Computed values

Q: What does r2SCAN+rVV10 give for La13Ga12 (Immm) (no spin)?
A: The V/N is 30.1 A^3/atom.

Task: estimate the r2SCAN+rVV10 result for HgZn3Te4 (Pmc2_1, No. 26).
Answer: V/N 29.6 A^3/atom

Task: estimate the DFT-r2SCAN result for VSb4S8 (I-4m2, No. 119).
Answer: V/N 26.6 A^3/atom

Q: What does DFT-r2SCAN give for Hf7N7Te3 (P-3)?
A: The V/N is 16.7 A^3/atom.